{"formula": "ordered Ga0.25Al0.75P", "sg": "P-43m, No. 215", "case": "F incorporated on the P sublattice, ordered alloy, chemical potentials referenced to the elemental phases", "xc": "HSE06 hybrid DFT", "remark": "not checked against measurements", "formation energy with the Fermi level at midgap [eV]": -0.96, "ground-state defect charge for EF − EV = Eg/2 [e]": 0.00, "E_form at the VBM (q = +2) [eV]": -3.12, "E_form at the VBM (q = 0) [eV]": -0.96}
{"formula": "reconstructed NH2-bearing α-cristobalite SiO2(101) carrying 1.2 adsorbed HF per nm²", "case": "reaction HF(g) → HF(surface, split or whole), 1.63 nm² surface cell", "xc": "HSE06//r2SCAN+rVV10", "remark": "not checked against measurements; the surface is metastable, as it has a lower form", "mean energy of reaction for building up this coverage from zero [eV]": -1.09, "interval-averaged reaction energy (coverage from 0.6/nm² to the current coverage) [eV]": -1.08}
{"formula": "AlN", "sg": "P63mc, No. 186", "case": "Cr substituting for Al at a c-type threading screw dislocation (TSD), pure screw, b = [0001] along its own line, minimum-energy core found, single defect in a cell 10.0 Å long along the line", "xc": "HSE06 on r2SCAN geometries", "remark": "the same calculation in r2SCAN missed its lab check in Si", "defect–dislocation interaction energy at EF = Eg/2 above the VBM, attraction counted as positive, charge -1 at the core and 0 in bulk [eV]": 2.08, "segregation energy to the dislocation for charge state +1, sign chosen so that positive means attraction [eV]": 1.03, "segregation energy to the dislocation for charge state 0, sign chosen so that positive means attraction [eV]": 2.00, "segregation energy to the dislocation for charge state -1, sign chosen so that positive means attraction [eV]": 2.86, "segregation energy to the dislocation for charge state -2, sign chosen so that positive means attraction [eV]": 4.14}
{"formula": "beta-Si3N4", "case": "C–C complex (C_Si–C_Si), net magnetization 1 μB (q = -1), 0 μB (q = -2), metastable geometry for q = -1", "xc": "HISS", "remark": "one charge is never the lowest (negative U); such values missed their lab check", "vertical PL energy, conduction band electron captured by the defect at q = -1 [eV]": 3.68, "vertical excitation energy from the defect level to the CBM, initial charge state -2 [eV]": 5.62, "vertical emission energy for radiative hole capture at charge state -2 [eV]": 1.01, "vertical optical transition energy for hole ionization at q = -1 [eV]": 2.95}